{"formula": "amorphous In-Ga-Zn-O (In:Ga:Zn = 1:3:6)", "case": "Zn atom (bonded to 3 O; to 4 O without the defect; 1.58 Å from the defect) at an O vacancy (charge 0; the missing O was bonded to 2 Ga and 2 Zn; nearest metals Ga at 1.5 Å, Zn at 1.6 Å, Zn at 2.3 Å, Ga at 2.7 Å and Ga at 3.5 Å)", "xc": "HSE06 on r2SCAN geometries", "remark": "such values missed their lab check; a learned potential made the glass", "quadrupole coupling C_Q of ⁶⁷Zn [MHz]": 22.6}
{"formula": "amorphous Ga-Zn oxide (Ga:Zn = 1:5)", "case": "Zn atom (bonded to 4 O and 1 H; to 4 O without the defect; 2.23 Å from the defect) at an O vacancy holding one H (charge -1; as H on metal; the missing O was bonded to 2 Ga and 1 Zn; nearest metals Ga at 1.4 Å, Ga at 1.6 Å, Zn at 1.7 Å, Zn at 3.2 Å and Zn at 3.3 Å)", "xc": "LAK on r2SCAN geometries", "remark": "such values missed their lab check; a learned potential made the glass; it may ionize in a larger cell; metals trap two of the electrons, and in HSE06 such forms are almost never as stable as charge +1", "quadrupole coupling C_Q of ⁶⁷Zn [MHz]": 18.7}